Computed values

Calculations on V₇Ti₅ (101̄0) (P3̄m1) (4.3 Å film) with r2SCAN meta-GGA yield a γ_surf of 2.15 J/m².
Calculations on NaCuAgPS4 (I-4) with r2SCAN meta-GGA yield a heat of formation of -0.58 eV atom⁻¹.
Calculations on AlGa₈Ni₆ (101̄1) (R3̄) (11.1 Å film) with TASK yield an electron work function of 4.41 eV.
Calculations on a 2D sheet of Pb₂CaO₂Cl₂ (C2/m) (1 layer) with HSE06 hybrid DFT (remark: doubtful) yield a hole effective mass mh* harmonically averaged over directions of 6.758 m_0.
Calculations on P incorporated on the Bi sublattice in Bi₂YLa (R3̄m) (1 in 14) with SevenNet-l3i5 (machine-learned potential) yield a substitution energy of -1.23 eV.
With r2SCAN meta-GGA, we obtain for Mg6AuZn (I4/mmm) a V/N of 19.8 Å^3/atom.
With r2SCAN+SOC, we obtain for a neutral Nb-on-Mg antisite in MgNb2Ir3 (P4/mmm) (24-atom cell, from the pure elements) a formation enthalpy of -0.33 eV.
Calculations on a neutral Ir-on-Zn antisite defect (14-fold site) in Zn₃Ir₄Si (I4/mmm) (32-atom cell, from the pure elements) with MACE-MPA-0 (machine-learned potential) yield a formation enthalpy of 1.92 eV.
Calculations on the (10-11) surface of Co2PdNi2 (R-3m) (4.4 Å film) with PBEsol+DMFT yield a largest long-lived d-shell local moment in the paramagnetic state of 1.565 Bohr magnetons, a highest instantaneous on-site magnetic moment of the d electrons of 1.871 Bohr magnetons and a quasiparticle mass enhancement factor m*/mb of 4.040.
Calculations on a sheet of LiCN4H2O (P-1) (1 layer) with HSE06+D3 yield a calculated band gap Eg of 5.57 eV.
Calculations on a (110) film of Zr2TaFe (about 9 Å thick, with Co for the outermost Fe) with DFT (PBEsol) yield an average nearest-neighbor distance of 2.599 Å, a thickness excluding van der Waals radii of 6.703 Å and a separation between a replacement atom and the closest atom in the rest of the thin film of 2.456 Å.
With MACE-MPA-0 (machine-learned potential), we obtain for SnCo₄Sc₅ (P4/mmm) a V/N of 16.8 Å^3/atom.
With PET-MAD-S 1.6 (machine-learned potential), we obtain for a neutral Ga-on-Al antisite defect (4-fold site) in Al₃GaZn₄Y₂ (P4̄m2) (30-atom cell, from the pure elements) a formation enthalpy of -0.02 eV.
Calculations on Sn₂InCu₂Ag₃ (Pm) with HSE06 hybrid DFT (remark: doubtful: it relaxed to a cell whose proportions differ from the given one's by over 8%) yield a N(E) within ~0.4 eV of EF of 0.252 states/eV per atom.
With HSE06 hybrid DFT, we obtain for GaNi₂Ge₂ (100) (Pmmn) (8.0 Å film) (remark: doubtful: it includes the strain energy of another functional's geometry) a γ_surf of 0.94 J/m².
With r2SCAN meta-GGA, we obtain for Nb3AlC (Cmcm) a V/N of 15.0 Å^3/atom.
Calculations on a 2D sheet of SiSb₂Te₄ (R3̄m) (1 layer) with optPBE-vdW yield a calculated band gap Eg of 0.70 eV.
Calculations on InHf₂N (R3m) with HSE06 hybrid DFT yield a calculated band gap Eg of 0.00 eV.
With r2SCAN meta-GGA, we obtain for alpha-cristobalite BeF₂ (001) (8.3 Å film) a calculated band gap Eg of 7.96 eV.
Calculations on a 2D sheet of Y₂CI₂ (P3̄m1) (1 layer) with optB86b-vdW yield a calculated direct band gap of 0.856 eV.
With r2SCAN meta-GGA, we obtain for the (11-20) surface of Ni5Cu (P-6m2) (6.1 Å film) an electron work function of 4.48 eV.
Calculations on a sheet of WSeTe (Pmmn) (1 layer) with r2SCAN+rVV10 yield an IP of 5.03 eV.
With DFT (PBEsol), we obtain for Zn₄CdSe₃Te₂ (C2) a V/N of 25.5 Å^3/atom.
With r2SCAN50, we obtain for Cl substituting for O in Ba3NiN2O (P4/mmm) (1 in 4) (remark: doubtful: the moment doesn't fit the electron count, so bands are partly filled on this k-mesh) a calculated largest gap near EF of 2.697 eV, a calculated energy separation between the highest filled and lowest empty states of 0.000 eV, a total magnetization of the cell of 8 Bohr magnetons and a maximum spin magnetic moment on a single atom of 1.474 Bohr magnetons.